Within r²SCAN, orthorhombic AgCuIn$_{4}$Sb$_{2}$Se$_{4}$ in C222 is found to have an energy of mixing ΔE$_{mix}$ (reference states: CuIn$_{2}$SbSe$_{2}$ and AgIn$_{2}$SbSe$_{2}$, both in space group I$\bar{4}$m2) of -3.248 meV atom⁻¹.